At the WC level, Si₂GeO₆ [C222] (remark: doubtful: it includes the strain energy of another functional's geometry) shows an energy of mixing from SiO2 and GeO2 in the P6222 structure of 3.964 meV/atom.